Calculations on W2(PO4)3 (space group R-3) with HSE06 hybrid DFT yield a calculated VBM–CBM gap of 1.39 eV.
Calculations on Nd3MnBi5 (space group P63/mcm) with r2SCAN+rVV10 yield a lightness in the CIE L*a*b* color space of 78, an a* value of -1, a b* (CIELAB color) of 2 and a C*_ab of 2.